Simulation summary

We ran MACE-MPA-0 (machine-learned potential) on CdHg₂Zn₃S₆ (Cm, monoclinic) and found that its formation enthalpy is -0.53 eV/atom.

We ran LDA on HfZrNb2S8 (P2/m) (remark: doubtful: it includes the strain energy of another functional's geometry) and found that its formation enthalpy is -1.42 eV/atom.

When a 2D sheet of CoCl₂ is calculated with LDA (remark: doubtful: it includes the strain energy of another functional's geometry), the formation enthalpy is -0.62 eV/atom.

When LaPt₂GeSi (P4/nmm, tetragonal) is calculated with MACE-MPA-0 (machine-learned potential), the formation enthalpy is -1.05 eV/atom.

We ran PBE+D3 on InGaSbBi (R3m) (4 + 4 superlattice) (remark: doubtful: it includes the strain energy of another functional's geometry) and found that its formation enthalpy is -0.01 eV/atom.

When a 2D sheet of InSbTe₃ is calculated with PBE+D3(BJ), the formation enthalpy is -0.10 eV/atom.

We ran r²SCAN+D3(BJ) on Al3PAsSb (P3m1) (remark: doubtful: it includes the strain energy of another functional's geometry) and found that its formation enthalpy is -0.45 eV/atom.

We ran PBEsol on Ni₄GeSi₃ (Pm, monoclinic) and found that its formation enthalpy is -0.51 eV/atom.

When Fe₄Sb₂TeSe (P-6m2, hexagonal) (superlattice, 1/1 stacking) is calculated with LDA (remark: doubtful: it includes the strain energy of another functional's geometry), the formation enthalpy is -0.02 eV/atom.

When Au₂Bi₂PNCl₂ (R3m, rhombohedral) (superlattice, 1/1 stacking) is calculated with vdW-DF-cx (remark: doubtful: it includes the strain energy of another functional's geometry), the formation enthalpy is 0.20 eV/atom.

When ZrWN2 (P-3m1) (3 + 3 superlattice) is calculated with PBEsol, the formation enthalpy is -0.91 eV/atom.

We ran PBE on Au₂AlPbO₄ (P-3m1, trigonal) (superlattice, 1/1 stacking) and found that its formation enthalpy is -1.01 eV/atom.